AlF$_{3}$(10$\bar{1}$0) with a V(110) overlayer; r2SCAN+rVV10 with HSE06 band edges (remark: the interface didn't stay intact); barrier height Φ$_{Bn}$ 3.18 eV
Ni$_{2}$Ga$_{3}$ in contact with Si(110); r2SCAN with HSE06 band edges (remark: this method failed its lab check); barrier height Φ$_{Bn}$ 0.58 eV; barrier height Φ$_{Bp}$ 0.54 eV
HfB$_{2}$ in contact with GaN(0001); r2SCAN; interface energy per unit area -0.33 J m-2
cubic InSb(110)/trigonal Si$_{3}$N$_{4}$(10$\bar{1}$0) junction; r2SCAN+rVV10 with HSE06 band edges; hole barrier from InSb into Si$_{3}$N$_{4}$ 1.98 eV; electron barrier from Si$_{3}$N$_{4}$ into InSb -4.08 eV
inverse perovskite Ti$_{3}$InN(110)/tetragonal ZnSnP$_{2}$(110) stack; r2SCAN+rVV10 with HSE06 band edges (remark: this method failed a lab check: a barrier's change between two metals on one substrate); barrier height Φ$_{Bn}$ 1.12 eV; barrier height Φ$_{Bp}$ 0.60 eV
MoSTe on ZrS2; r2SCAN+rVV10 with HSE06 band edges (remark: unreliable, as it has next to no gap); electron barrier from ZrS$_{2}$ into MoSTe 1.252 eV
I4/mmm Y2BiO2(101) on Pnma BaSi2O5(100); r2SCAN+rVV10 (remark: this method failed a lab check: work of separation); ideal work of separation (W$_{sep}$) 0.72 J m-2
P-4m2 Ga2AsP(100) [zincblende (110)] on F-43m CuCl(110); r2SCAN+rVV10 with HSE06 band edges (remark: this method missed its lab check); hole barrier from Ga$_{2}$AsP into CuCl 0.59 eV; electron barrier from CuCl into Ga$_{2}$AsP -0.02 eV
baddeleyite-type HfO$_{2}$($\bar{1}$11) with an Ir(001) overlayer; r2SCAN+rVV10 with HSE06 band edges; barrier height Φ$_{Bn}$ 2.69 eV
largely disordered Sc$_{3}$Ni on an a-Al$_{2}$O$_{3}$ substrate, with 7 interfacial O atoms per nm²; r2SCAN with HSE06 band edges (remark: a learned potential made the glass; doubtful); barrier height Φ$_{Bp}$ 5.21 eV
P41212 TeO2(101) on Fm-3m GeTe(100); r2SCAN+rVV10; ideal work of separation (W$_{sep}$) 0.42 J m-2; minimum interfacial distance 1.93 Å; interface dipole Δ -0.52 eV
Amm2 BaTiO3(010) on Pbam PbZrO3(001); r2SCAN+rVV10; ideal work of separation (W$_{sep}$) 1.18 J m-2; minimum interfacial distance 2.09 Å; interface dipole Δ -0.81 eV